organosilicate glass (SiCOH) with 25% of its bridges as Si-CH<sub>2</sub>-Si (Si<sub>32</sub>C<sub>16</sub>O<sub>48</sub>H<sub>32</sub> model), reaction Si-O + CH3OH → Si-OCH3 + H-O of one molecule with one Si-O bond, scission of a representative 1.62 Å bond, with 3 O and 1 C around the attacked silicon and 2 Si subtending 133° at the leaving oxygen by r2SCAN+rVV10 (remark: this method missed its lab check on reaction energies; the glass is a bond-switching model) → free energy of reaction (each gas at 1 bar, 25 °C) 1.68 eV, free energy of reaction (each gas at 1 bar, 400 °C) 2.39 eV, free energy of reaction (each gas at 1 bar, 900 °C) 3.30 eV
amorphous SiBCN with 8% H (modelled as Si28B24N54C8H10), reaction B-N + CH3OH → B-OCH3 + H-N of one molecule with one B-N bond, at one 1.45 Å bond picked for a low transition state, with the attacked B bonded to 3 N, and the leaving N to 1 H and 2 B at angles of 104° and 118° to the bond by r2SCAN+rVV10 (remark: this method missed its lab check on reaction energies; the glass is a bond-switching model; this glass's gap and easiest reactions may be those of defects; the attacked bond doesn't fully break) → free energy of reaction (each gas at 1 bar, 25 °C) -1.60 eV, free energy of reaction (each gas at 1 bar, 400 °C) -0.84 eV, free energy of reaction (each gas at 1 bar, 900 °C) 0.14 eV
Na<sub>2</sub>Si<sub>2</sub>O<sub>5</sub> in non-crystalline form, reaction Na-O + H2 → Na-H + H-O of one molecule with one Na-O bond, at one 2.41 Å bond picked for a low transition state, with the attacked Na bonded to 4 O, and the leaving O to 1 Si and 4 Na at angles of 76°, 89°, 112° and 137° to the bond by r2SCAN+rVV10 (remark: this method missed its lab check on reaction energies; a learned potential made the glass; other bonds change too; the search is unsure in glasses with a metal) → free energy of reaction (each gas at 1 bar, 25 °C) 1.79 eV, free energy of reaction (each gas at 1 bar, 400 °C) 2.24 eV, free energy of reaction (each gas at 1 bar, 900 °C) 2.84 eV
CaMgSi<sub>2</sub>O<sub>6</sub> in non-crystalline form, reaction Si-O + HF → Si-F + H-O of one molecule with one Si-O bond, breaking one 1.91 Å bond picked to give a low-energy product, where the target Si has 5 bonds to O and the outgoing O has 2 to Si and 1 to Mg, the breaking one meeting the others at 93° and 138° by r2SCAN+rVV10 (remark: this method missed its lab check on reaction energies; a learned potential made the glass; other bonds change too; the search is unsure in glasses with a metal; the molecule splits at another bond first) → free energy of reaction (each gas at 1 bar, 25 °C) -0.95 eV, free energy of reaction (each gas at 1 bar, 400 °C) -0.34 eV, free energy of reaction (each gas at 1 bar, 900 °C) 0.46 eV
HfAl<sub>2</sub>O<sub>5</sub> in non-crystalline form, reaction Hf-O + H2 → Hf-H + H-O of one molecule with one Hf-O bond, one typical site with d(Hf–O) = 2.11 Å, CN(attacked Hf) = 8 O, CN(leaving O) = 2 Al + 1 Hf, angles at O = 106° and 113° to this bond by r2SCAN+rVV10 (remark: this method missed its lab check on reaction energies; a learned potential made the glass; other bonds change too; the search is unsure in glasses with a metal; the attacked bond doesn't fully break) → free energy of reaction (each gas at 1 bar, 25 °C) 2.52 eV, free energy of reaction (each gas at 1 bar, 400 °C) 3.05 eV, free energy of reaction (each gas at 1 bar, 900 °C) 3.77 eV
phosphosilicate glass with one P to eight Si (modelled as Si32P4O74), reaction P-O + HBr → P-Br + H-O of one molecule with one P-O bond, at one 1.54 Å bond picked as typical, with the attacked P bonded to 4 O, and the leaving O to 1 P and 1 Si at an angle of 157° to the bond by r2SCAN+rVV10 (remark: this method missed its lab check on reaction energies; the glass is a bond-switching model) → free energy of reaction (each gas at 1 bar, 25 °C) 1.69 eV, free energy of reaction (each gas at 1 bar, 400 °C) 2.27 eV, free energy of reaction (each gas at 1 bar, 900 °C) 3.00 eV
Hf<sub>2</sub>Si<sub>2</sub>O<sub>5</sub>N<sub>2</sub> in non-crystalline form, reaction Hf-N + H2 → Hf-H + H-N of one molecule with one Hf-N bond, at a typical Hf–N linkage of 2.41 Å, target Hf bonded to 5 O and 3 N, leaving N to 2 Si and 2 Hf, with Hf–N–X angles of 90°, 97° and 129° by r2SCAN+rVV10 (remark: this method missed its lab check on reaction energies; a learned potential made the glass; other bonds change too; the search is unsure in glasses with a metal; the attacked bond doesn't fully break; the search may have missed a lower form; the product is barely a minimum) → free energy of reaction (each gas at 1 bar, 25 °C) 2.90 eV, free energy of reaction (each gas at 1 bar, 400 °C) 3.43 eV, free energy of reaction (each gas at 1 bar, 900 °C) 4.15 eV
a-SiOₓ (x = 1.75, Si<sub>40</sub>O<sub>70</sub> model), reaction Si-O + HBr → Si-Br + H-O of one molecule with one Si-O bond, one reaction site chosen for its low-lying saddle point, scissile bond 1.63 Å, target Si with a first shell of 3 O and 1 Si, leaving O shared by 2 Si at an angle of 129° by r2SCAN+rVV10 (remark: this method missed its lab check on reaction energies; the glass is a bond-switching model) → free energy of reaction (each gas at 1 bar, 25 °C) 0.68 eV, free energy of reaction (each gas at 1 bar, 400 °C) 1.25 eV, free energy of reaction (each gas at 1 bar, 900 °C) 1.99 eV
Zr<sub>2</sub>Al<sub>2</sub>O<sub>7</sub> in non-crystalline form, reaction Al-O + H2 → Al-H + H-O of one molecule with one Al-O bond, breaking one 1.81 Å bond picked to give a low-energy product, where the target Al has 5 bonds to O and the outgoing O has 2 to Al and 1 to Zr, the breaking one meeting the others at 104° and 136° by r2SCAN+rVV10 (remark: this method missed its lab check on reaction energies; a learned potential made the glass; other bonds change too; the search is unsure in glasses with a metal; the attacked bond doesn't fully break) → free energy of reaction (each gas at 1 bar, 25 °C) 1.46 eV, free energy of reaction (each gas at 1 bar, 400 °C) 1.97 eV, free energy of reaction (each gas at 1 bar, 900 °C) 2.67 eV
WO<sub>3</sub> in non-crystalline form, reaction W-O + H2O → W-OH + H-O of one molecule with one W-O bond, single typical site: bond length 1.83 Å, W under attack with 6 O neighbors, departing O with 2 W neighbors and a bond angle of 112° by r2SCAN+rVV10 (remark: this method missed its lab check on reaction energies; a learned potential made the glass; its cells are open ones, with large voids; the search is unsure in glasses with a metal; the attacked bond doesn't fully break) → free energy of reaction (each gas at 1 bar, 25 °C) 0.50 eV, free energy of reaction (each gas at 1 bar, 400 °C) 1.13 eV, free energy of reaction (each gas at 1 bar, 900 °C) 1.93 eV
Si<sub>42</sub>C<sub>10</sub>O<sub>64</sub> model of amorphous silicon oxycarbide containing 9 at.% carbon and no hydrogen, reaction Si-C + HBr → Si-Br + H-C of one molecule with one Si-C bond, one 1.97 Å Si–C bond chosen for a low-energy product, attacked Si bonded to 3 O + 1 C, leaving C bonded to 4 Si, its other bonds at 100°, 110° and 111° to the reacting bond by r2SCAN+rVV10 (remark: this method missed its lab check on reaction energies; the glass is a bond-switching model) → free energy of reaction (each gas at 1 bar, 25 °C) -1.70 eV, free energy of reaction (each gas at 1 bar, 400 °C) -1.10 eV, free energy of reaction (each gas at 1 bar, 900 °C) -0.31 eV
organosilicate glass (SiCOH) with one methyl group to each Si (modelled as Si22C22O33H66), reaction Si-CH3 + HBr → Si-Br + CH4 of one molecule with one Si-CH3 bond, at one 1.84 Å bond picked as typical, with the attacked Si bonded to O at 1.63, O at 1.63, O at 1.63 and C at 1.84 Å, and the leaving C to 3 H and 1 Si at angles of 111°, 111° and 111° to the bond by r2SCAN+rVV10 (remark: this method missed its lab check on reaction energies; the glass is a bond-switching model) → free energy of reaction (each gas at 1 bar, with the by-product removed to the gas, 25 °C) -0.92 eV, free energy of reaction (each gas at 1 bar, with the by-product removed to the gas, 400 °C) -0.87 eV, free energy of reaction (each gas at 1 bar, with the by-product removed to the gas, 900 °C) -0.78 eV